DFT results

decomposition of surface-bound PtCl2(CO)2 to surface-bound PtCl(CO)2 and Cl on Si-terminated PtSi(011) (b < a < c) bearing an Pt precoverage of 17.7 per nm², in-plane cell area 1.58 nm²
functional: rev-vdW-DF2
remark: the surface itself rearranges
Pt-Cl distance in the transition state (breaking bond): 2.90 Å
magnitude of the transition state's imaginary frequency (rigid slab): 69 cm-1
net Bader charge on the adsorbate in the transition state: -0.55 e
zero-point correction to the forward barrier: -0.01 eV